{"compound": "N on O's site with added H near the interface of amorphous HfO2 on amorphous In2O3", "system": "0.6 Å into the amorphous In2O3 from interface 1", "method": "HSE06", "remark": "one site in one model; the glass itself may hold the carrier; the passivant doesn't stay bonded at the defect; includes a wider rearrangement of the stack; an unsure charge correction; its depth differs with its charge; this method missed its lab check", "ε(+6/0) − E_VBM, a-In2O3 [eV]": 1.98}